DFT results

* PdS5 [C2/m]: PBEsol+DMFT computed band gap 0.48 eV
* 3R-Ta2CS2, +2% biaxial strain in the (0001) plane: HISS computed band gap 0.00 eV